Within r2SCAN on HSE06 geometries, aluminum at the germanium position adjacent to phosphorus at the germanium position in alpha-quartz germania in P3121 (charge +1, spin 1/2, about C1 symmetry, nucleus: Ge with 4 O at 1.72 to 1.75 Å, 3.48 Å from the atom with the most spin) (remark: HSE06, which gave the structure, may spread the hole too far) is found to have a quadrupole coupling eQVzz/h of ⁷³Ge of 10.4 MHz and a net spin on the atom (in its Voronoi cell) of -0.002 electrons.